Simulation summary

Ba2InNbO6 (P4/mmm), +2% biaxial strain in the (001) plane / DFT (PBEsol) / cell parameter a 4.204 Å / c-axis lattice parameter 8.275 Å / mass density 6.568 g/cc / mean nearest-neighbour distance 2.193 Å / minimum first-shell coordination distance d_min of Ba 2.845 Å / longest center-to-vertex distance in the Ba coordination polyhedron 3.058 Å
SmYCo17 (R3m, #160) / DFT (PBE) / cell parameter a 8.316 Å / c-axis lattice parameter 12.10 Å
Dy4Zr5Ni2As4 (P4/mbm, #127) / DFT (PBE) / cell parameter a 12.68 Å / c-axis lattice parameter 3.873 Å
GaAlAsSb (Cm, #8) / DFT (PBE) / cell parameter a 15.67 Å / unit cell dimension b 4.214 Å / c-axis lattice parameter 7.311 Å / mass density 4.555 g/cc / mean nearest-neighbour distance 2.548 Å / lattice parameter β (conventional cell) 117.6 °
La2MnNiO6 (Fm-3m, #225) / DFT (PBE) / cell parameter a 7.744 Å / mass density 6.971 g/cc / mean nearest-neighbour distance 2.074 Å
zinc-blende GeC (F-43m, #216) / DFT (PBE) / cell parameter a 4.607 Å / mass density 5.749 g/cc / mean nearest-neighbour distance 1.995 Å / minimum first-shell coordination distance d_min of C 1.995 Å / longest center-to-vertex distance in the C coordination polyhedron 1.995 Å
LaPdFeGe2 (F222, #22), -0.8% isotropic strain within the (001) plane / DFT (PBEsol) / cell parameter a 5.933 Å / unit cell dimension b 5.950 Å / c-axis lattice parameter 10.26 Å / mass density 8.187 g/cc / mean nearest-neighbour distance 2.608 Å / minimum first-shell coordination distance d_min of Ge 2.451 Å
PbAl2TiO6 (R32, #155), P = 6 GPa / r2SCAN meta-GGA / cell parameter a 5.180 Å / c-axis lattice parameter 12.86 Å / mass density 6.751 g/cc / mean nearest-neighbour distance 1.909 Å / avg. NN distance at the Al site (6 neighbors) 1.909 Å
FeYAsS (P4/nmm, #129), FM / DFT (PBE) / cell parameter a 4.449 Å / c-axis lattice parameter 7.990 Å / mass density 5.285 g/cc / mean nearest-neighbour distance 2.529 Å
CdHgAsBr (R3m, #160) / DFT (PBEsol) / cell parameter a 4.464 Å / c-axis lattice parameter 21.44 Å / mass density 6.298 g/cc / mean nearest-neighbour distance 2.636 Å
ZrNb3N4 (R-3m, #166), P = 2 GPa / DFT (PBE) / cell parameter a 3.154 Å / c-axis lattice parameter 30.70 Å / mass density 8.022 g/cc / mean nearest-neighbour distance 2.216 Å / minimum first-shell coordination distance d_min of Nb 2.201 Å / longest center-to-vertex distance in the Nb coordination polyhedron 2.222 Å
Zr3Ti2Si3 (P63/mcm) / r2SCAN meta-GGA / cell parameter a 7.795 Å / c-axis lattice parameter 5.325 Å / mass density 5.376 g/cc / mean nearest-neighbour distance 2.703 Å
InGaAsSb (Pmm2), -1.5% biaxial strain in the (010) plane / r2SCAN meta-GGA / cell parameter a 4.235 Å / unit cell dimension b 4.380 Å / c-axis lattice parameter 6.061 Å / mass density 5.629 g/cc / mean nearest-neighbour distance 2.572 Å / minimum first-shell coordination distance d_min of In 2.645 Å
Mg2Zn3O5 (Cm), -1.5% biaxial strain in the (001) plane / r2SCAN meta-GGA / cell parameter a 10.51 Å / unit cell dimension b 3.184 Å / c-axis lattice parameter 7.917 Å / mass density 4.608 g/cc / mean nearest-neighbour distance 1.959 Å / minimum first-shell coordination distance d_min of Mg 1.950 Å
Pb2ZrNbO6 (Fm-3m, #225) / DFT (PBEsol) / cell parameter a 8.181 Å / mass density 8.424 g/cc / mean nearest-neighbour distance 2.189 Å / shortest Pb–X distance (X any atom) 2.893 Å
PtNi3GeSi3 (Pm, #6), uniaxially strained by +3% along [100] / DFT (PBEsol) / cell parameter a 5.389 Å / unit cell dimension b 3.381 Å / c-axis lattice parameter 5.715 Å / mass density 8.420 g/cc / mean nearest-neighbour distance 2.324 Å / minimum first-shell coordination distance d_min of Ni 2.244 Å
ZnSiN2 (R3m, #160) / DFT (PBE) / cell parameter a 3.086 Å / c-axis lattice parameter 15.69 Å / mass density 4.678 g/cc / mean nearest-neighbour distance 1.790 Å
Cu2HfVO4 (P4/mmm, #123), P = 16 GPa / DFT (PBEsol) / cell parameter a 4.229 Å / c-axis lattice parameter 4.201 Å / mass density 9.296 g/cc / mean nearest-neighbour distance 2.100 Å / minimum first-shell coordination distance d_min of V 2.100 Å / longest center-to-vertex distance in the V coordination polyhedron 2.114 Å
Ta2O5 (Pmm2, #25), -1% isotropic strain within the (001) plane / DFT (PBE) / cell parameter a 3.827 Å / unit cell dimension b 7.342 Å / c-axis lattice parameter 6.272 Å / mass density 8.326 g/cc / mean nearest-neighbour distance 1.938 Å / minimum first-shell coordination distance d_min of Ta 1.925 Å; vs experimental value: unstrained Ta2O5 (phase not stated): density 7.8 g/cm³
WReS4 (P-6m2, #187) / PBE+D3(BJ) / cell parameter a 3.146 Å / c-axis lattice parameter 12.01 Å / mass density 8.038 g/cc / mean nearest-neighbour distance 2.403 Å
Pb4SnSeTe4 (Imm2, #44) / DFT (PBE) / cell parameter a 4.569 Å / unit cell dimension b 6.475 Å / c-axis lattice parameter 22.94 Å / mass density 7.519 g/cc / mean nearest-neighbour distance 3.167 Å / minimum first-shell coordination distance d_min of Sn 3.159 Å
CoNiF4 (Cmmm, #65) / DFT (PBE) / cell parameter a 6.687 Å / unit cell dimension b 6.693 Å / c-axis lattice parameter 3.149 Å / mass density 4.562 g/cc / mean nearest-neighbour distance 2.028 Å / minimum first-shell coordination distance d_min of Ni 2.021 Å
BeSiCO (I212121, #24) / DFT (PBEsol) / cell parameter a 4.242 Å / unit cell dimension b 4.293 Å / c-axis lattice parameter 7.996 Å / mass density 2.970 g/cc / mean nearest-neighbour distance 1.768 Å
zinc-blende InAs (F-43m), +0.75% uniaxial strain along [111] / DFT-LDA / cell parameter a 6.035 Å / mass density 5.734 g/cc / mean nearest-neighbour distance 2.612 Å / minimum first-shell coordination distance d_min of In 2.612 Å / longest center-to-vertex distance in the In coordination polyhedron 2.618 Å / mean lateral strain ε_lat -0.186 %; vs experimental value: unstrained InAs (F-43m): density 5.68 g/cm³ (300 K); unstrained InAs (cubic, F-43m): a = 6.06 Å